DFT results

DFT (r2SCAN) run on GaAl₂BSb₄ in Pm finished: mean first-shell distance at the Sb site = 2.530 angstrom
r2SCAN+D3(BJ) run on Sb₂OSe₂ in C2/m finished: mean first-shell distance at the Sb site = 2.564 angstrom
DFT (r2SCAN) run on Sb₂Te₂Se in P2₁/m finished: mean first-shell distance at the Sb site = 3.177 angstrom